DFT results

K2BiNbO6 (Fm-3m), on the lattice of K2TaNbO6 | GGA-PBEsol (remark: doubtful) | theoretical energy band gap 1.2 eV
ScTaO4 (P-4m2) | PBEsol0 | theoretical energy band gap 4.8 eV
ordered W₀.₇₅Mo₀.₂₅SeTe (Pmm2, #25), uniaxially strained by +2% along [001] | LDA | theoretical energy band gap 0.6 eV
Cu3Ge (Pm-3m) | GGA-PBE | theoretical energy band gap 0.0 eV